Calculations on CsTiF5 (P4/mmm) with GGA-PBEsol yield an εs of 17.
Calculations on Ca2IrH6 (Fm-3m) with r2SCAN meta-GGA yield a mean atomic volume of 10 Å³/atom.
Calculations on NaAgAs2Te4 (C2/m) with r²SCAN+rVV10 yield a ρ of 6.00 g/cm^3 and a cohesive energy of 2.76 eV per atom.
Calculations on Sc2TcIn (Fm-3m) with r2SCAN meta-GGA yield a ρ of 6.54 g/cm^3 and a N(EF) of 0.47 per eV per atom.